Calculated properties

| compound | symmetry | system | method | remark | E$_{vac}$ − E$_{VBM}$ [eV] | expt. |
|---|---|---|---|---|---|---|
| O3-KCrS$_2$ | - | (11-20) face, film thickness 7.2 Å | DFT (LDA) | - | 3.2 | - |
| Bi$_2$AsSbSe$_3$Te$_3$ | - | atomically thin sheet | DFT-r2SCAN | doubtful | 5.7 | - |
| ordered W$_{0.5}$Mo$_{0.5}$S$_{1.5}$Te$_{0.5}$ | Pm | atomically thin sheet, 1L | r²SCAN+rVV10 | doubtful | 6.1 | - |
| Bi$_2$Te$_3$ | R-3m | atomically thin sheet, number of layers: 2 | HSE06@PBE | - | 5.1 | Bi2Te3 (R-3m): ionisation energy = 5.3 eV (photoemission threshold) |
| ordered Cd$_{0.5}$Zn$_{0.5}$S$_{0.5}$Se$_{0.5}$ | R3m | (11-20) face, film thickness 8.1 Å | DFT-PBEsol | - | 5.9 | - |
| MgI2 | - | neutral Mg-on-I antisite in a sheet, 36-atom cell | DFT-HSE06 | - | 4.2 | - |
| InVC$_2$ | R3m | (11-20) face, film thickness 10.2 Å | revPBE | - | 4.0 | - |
| 2H-SnS2 | P-3m1 | sheet, 2 layers | DFT-HSE06 | - | 7.3 | SnS2 (P-3m1): ionisation energy = 6.54 eV |
| Ga$_2$AlAsSb$_2$ | P3m1 | (11-20) face, film thickness 4.3 Å | HSEsol | - | 5.6 | - |
| GeP | - | sheet | DFT (LDA) | - | 5.8 | - |
| orthorhombic perovskite NaMgF$_3$ | - | (001) face, film thickness 5.3 Å | PBEsol+D3(BJ) | - | 7.8 | - |
| W4S3O5 | Cm | sheet, 2 layers | r²SCAN+rVV10 | doubtful | 4.9 | - |
| SnGeSSe | R3m | (11-20) surface, 8.0 Å film | DFT-r2SCAN | - | 4.9 | - |
| In$_2$NP | Pmn2$_1$ | (100) face, film thickness 5.7 Å | DFT-PBEsol | - | 5.1 | - |
| SnGeO4 | P21/c | (010) surface, 9.3 Å film | SCAN | - | 8.6 | - |
| AlTaO$_4$ | P2/c | (001) face, film thickness 7.3 Å | SCAN | - | 6.9 | - |
| RbLuSe$_2$ | R-3m | (11-20) face, film thickness 4.2 Å | HSE06@PBE | - | 5.7 | - |
| BaLa$_2$HfO$_6$ | P2$_1$/c | (001) face, film thickness 4.4 Å | WC | - | 2.9 | - |
| AuAlC$_2$N$_4$ | C2/m | (010) face, film thickness 7.9 Å | DFT-PBE | - | 5.7 | - |
| ordered Ge$_{0.5}$Si$_{0.5}$O$_2$ | C2/m | (100) face, film thickness 4.4 Å | DFT-r2SCAN | - | 6.7 | - |
| GaP | - | (110) film, about 12 Å thick, with Sb for the outermost P | PW91 | - | 4.0 | - |
| ZrSSe | P3m1 | atomically thin sheet, number of layers: 2 | DFT-r2SCAN | doubtful | 6.1 | - |
| Sc$_2$Se$_3$ | Pnma | (010) face, film thickness 3.8 Å | PW91 | - | 6.2 | - |
| MgSn$_3$O$_4$ | Amm2 | atomically thin sheet, 1L | PBEsol+D3 | doubtful | 5.1 | - |
| cubic double perovskite Ba$_2$YNbO$_6$ | - | (110) face, film thickness 9.0 Å | DFT-PBE | - | 5.3 | - |
| GeBiSbTe4 | R3m | 2D slab, 1 monolayer | DFT (LDA) | doubtful | 4.8 | - |
| MgHgZnTe$_3$ | P3m1 | (11-20) face, film thickness 4.5 Å | HSE06@PBE | - | 5.9 | - |
| diamond cubic Si | Fd-3m | (001) surface, 10.9 Å film, hydrogen-capped | DFT-PBEsol | - | 5.0 | - |
| ZrO$_2$ | P4$_2$/nmc | (100) face, film thickness 9.0 Å | HSE06@PBE | - | 6.2 | - |
| In2AlAs3 | P3m1 | (11-20) surface, 6.4 Å film | revPBE | - | 5.0 | - |
| ordered Al$_{0.5}$Ga$_{0.5}$Te | - | atomically thin sheet | PBE0@PBE | - | 5.7 | - |
| GaN | - | (10-10) face, film thickness 11.0 Å | HSE06@PBE | - | 6.5 | GaN (P63mc): ionisation energy = 7.5 eV (p-type; sum of electron affinity and band gap) |